Simulation summary

Si(100)-(2×1):F with one F per dimer Si atom, one impact of a neutral 25 eV F atom, at normal incidence onto a 0 K slab, aimed 0.1 Å from the highest Si, flight line 0.59 Å from F (1.5 Å above the top) and 0.10 Å from Si (at the top), depth below the top host atom, heights above it negative
functional: r²SCAN molecular dynamics
remark: one trajectory, not a mean
projectile–nearest-atom separation at 24.9 fs: 1.88 Å
projectile–nearest-atom separation at 30.9 fs: 1.54 Å
projectile–nearest-atom separation at 85 fs: 1.75 Å
projectile–nearest-atom separation at 160 fs: 1.70 Å
projectile–nearest-atom separation at 329.3 fs: 1.69 Å
projectile–nearest-atom separation at 445.1 fs: 1.57 Å